Computed values

[HSE06-D3(BJ)//r²SCAN+rVV10] (111) surface of silicon with one H atop every top-layer Si atom, etch step (*Si)3SiH + HF(g) → (*Si)3SiF + H2(g) (HF replacing H), 1.15 nm^2 surface supercell (remark: not checked against measurements): initial-state adsorption energy E_ads (negative values indicate binding) = -0.13 eV, overall reaction energy, separated reactants to separated products = -0.84 eV, reaction energy with products still adsorbed, relative to the separated reactants = -0.90 eV, desorption energy (E_des) of the gas-phase product = 0.06 eV
[r²SCAN+rVV10] amorphous SiO₂ (4.1 OH/nm²), etch step (*O)3SiF + H(g) → (*O)2SiF• + *OH (H• breaking the Si-O back bond, from the O side), site with one Si atom initially bonded to one F (1.58 Å) and three O (1.60, 1.61, 1.63 Å), 1.45 nm² surface cell (remark: not checked against measurements; one patch of a glass that a learned potential made; one site of one small amorphous model; the reference surface relaxed to a lower form; the surface is metastable, as it has a lower form): initial-state adsorption energy E_ads (negative values indicate binding) = -0.12 eV, ΔE_rxn (separated reactants → product) = -0.30 eV
[rev-vdW-DF2//r²SCAN+rVV10] Si0.5Ge0.5(100)-(2×1), with one H on each dimer atom, etch step (*Si)2(*SiH)GeH + H2O(g) → (*Si)2GeH(OH) + *SiH2 (H2O breaking the Ge-Si dimer bond), at a site where one Ge atom starts bonded to H at 1.54, Si at 2.40, Si at 2.41, Si at 2.44 Å, 1.22 nm² cell (remark: not checked against measurements; one random arrangement of the alloy): initial-state adsorption energy E_ads (negative values indicate binding) = -0.22 eV, ΔE_rxn (separated reactants → product) = 0.04 eV